Computed values

| Formula | Symmetry | Case | Method | Remark | Result |
|---|---|---|---|---|---|
| Al3CuPt | P3m1 | neutral missing Pt atom, 30 atoms per supercell | RPBE | - | density of states within about 0.4 eV of the Fermi level 0.226 states/eV per atom |
| W3NbS7Se | P3m1 | neutral missing S atom (site 7 of 7), 36 atoms per supercell | rev-vdW-DF2 | doubtful: the average over energy may be far from the value at the Fermi level itself, and can even change the other way | density of states within about 0.4 eV of the Fermi level 0.210 states/eV per atom |
| PtRu | P-6m2 | neutral missing Pt atom, 36 atoms per supercell | DFT (PBEsol) | - | density of states within about 0.4 eV of the Fermi level 1.351 states/eV per atom |
| W2B | I4/mcm | neutral H at an interstitial site, 24 atoms per supercell | r²SCAN+SOC | - | density of states within about 0.4 eV of the Fermi level 0.466 states/eV per atom |
| Al5Cu2Ni2Ir | Cm | - | DFT (PBEsol) | - | density of states within about 0.4 eV of the Fermi level 0.355 states/eV per atom |
| YAu4Ag | F-43m | neutral Y-on-Au antisite, 24-atom cell | DFT-LDA | - | density of states within about 0.4 eV of the Fermi level 0.416 states/eV per atom |
| NbBaO3 | P6_3/mmc | La at the Ba position (site 1 of 2), 1 out of 6 | DFT (PBE) | - | density of states within about 0.4 eV of the Fermi level 0.230 states/eV per atom |
| Fe4CoMnO8 | F-43m | - | DFT (PBE) | - | density of states within about 0.4 eV of the Fermi level 0.716 states/eV per atom; spin polarisation near the Fermi level -86.66 %; largest spin moment on one atom 4.093 μB |
| thiospinel Ti2CuS4 | - | - | DFT (PBEsol) | doubtful | density of states within about 0.4 eV of the Fermi level 0.476 states/eV per atom |
| CaAl2Si2 | P-3m1 | - | DFT (PBE) | - | density of states within about 0.4 eV of the Fermi level 0.128 states/eV per atom |
| Pt2GeSi | P2_1/m | - | DFT (PBEsol) | - | density of states within about 0.4 eV of the Fermi level 0.280 states/eV per atom |
| Ge5SiC2 | R3m | Al at the Si position, 1 out of 4 | DFT-LDA | - | density of states within about 0.4 eV of the Fermi level 0.164 states/eV per atom |
| Ni3Co3FeMn | P4mm | Ir at the Co position (next to 4 Co, 4 Mn and 4 Ni), 16.7% Ir-doped | DFT (PBE) | - | density of states within about 0.4 eV of the Fermi level 1.119 states/eV per atom; spin polarisation near the Fermi level -2.02 %; net spin moment of the cell 20.11 μB; largest spin moment on one atom 2.694 μB |
| Ti4ZnSiC2 | P-6m2 | neutral Ti vacancy (site 2 of 2), 32-atom cell | RPBE | - | density of states within about 0.4 eV of the Fermi level 0.498 states/eV per atom |
| Hf6CN3 | Pm | Zr at the Hf position (site 1 of 6), 8.33% Zr-doped | DFT (PBEsol) | - | density of states within about 0.4 eV of the Fermi level 0.466 states/eV per atom |
| TaNb3Co8 | R3m | - | DFT (PBEsol) | - | density of states within about 0.4 eV of the Fermi level 1.483 states/eV per atom |
| Ru2Co3Si5 | P4/mmm | Ir substituting for Co (14-fold site), 1 in 12 | DFT (PBE) | - | density of states within about 0.4 eV of the Fermi level 0.531 states/eV per atom |
| BaPtSi3 | I4mm | neutral Pt interstitial, 25-atom cell | DFT (PBE) | - | density of states within about 0.4 eV of the Fermi level 0.307 states/eV per atom |
| Ti3HfSi2Ge2 | Pm | - | rev-vdW-DF2 | doubtful: the average over energy may be far from the value at the Fermi level itself, and can even change the other way | density of states within about 0.4 eV of the Fermi level 0.479 states/eV per atom |
| Ta4ZrC5 | R-3m | Mo at the Zr position, 1 out of 4 | DFT (PBEsol) | doubtful | density of states within about 0.4 eV of the Fermi level 0.300 states/eV per atom |
| Fe2Hf | Fd-3m | Zr at the Hf position, 25% Zr-doped | DFT-LDA | - | density of states within about 0.4 eV of the Fermi level 1.240 states/eV per atom; spin polarisation near the Fermi level -13.95 %; net spin moment of the cell 7.449 μB; largest spin moment on one atom 1.070 μB |
| Au4CuAgSn6 | P3m1 | - | RPBE | - | density of states within about 0.4 eV of the Fermi level 0.343 states/eV per atom |
| θ-CuAl2 | - | - | DFT (PBEsol) | - | density of states within about 0.4 eV of the Fermi level 0.345 states/eV per atom |
| SrAu2Ge2 | Fmmm | - | vdW-DF-cx | - | density of states within about 0.4 eV of the Fermi level 0.331 states/eV per atom |
| Ti2Ta3C5 | C2/m | - | r²SCAN+rVV10 | - | density of states within about 0.4 eV of the Fermi level 0.284 states/eV per atom |
| Cu3Zn2Sr | P6/mmm | - | DFT (r2SCAN) | - | density of states within about 0.4 eV of the Fermi level 0.360 states/eV per atom; energy of mixing from SrCu5 and SrZn5 in the P6/mmm structure -21.32 meV/atom |
| Sn2SSe2Te | P3m1 | neutral Te-on-Se antisite defect (site 2 of 2), 24 atoms per supercell | revPBE+D3(BJ) | - | density of states within about 0.4 eV of the Fermi level 0.269 states/eV per atom |
| Fe2ThCSi | Cmcm | neutral Th-on-Fe antisite defect, 30 atoms per supercell | DFT (r2SCAN) | - | density of states within about 0.4 eV of the Fermi level 0.603 states/eV per atom |
| Nb3CN2 | P-6m2 | neutral N vacancy, 24-atom cell | rev-vdW-DF2 | - | density of states within about 0.4 eV of the Fermi level 0.370 states/eV per atom |
| Al5Mn2 | P4/mbm | Zn at the Mn position, 25% Zn-doped | MS2 | - | density of states within about 0.4 eV of the Fermi level 0.397 states/eV per atom; spin polarisation near the Fermi level -16.19 %; net spin moment of the cell 5.825 μB; largest spin moment on one atom 2.380 μB |
| alpha-TiCl3 | - | - | rev-vdW-DF2 | - | density of states within about 0.4 eV of the Fermi level 0.636 states/eV per atom; spin polarisation near the Fermi level 88.69 %; largest spin moment on one atom 0.834 μB |
| NbSi2 | P3_212 | neutral Si-on-Nb antisite defect, 27 atoms per supercell | DFT (r2SCAN) | - | density of states within about 0.4 eV of the Fermi level 0.297 states/eV per atom |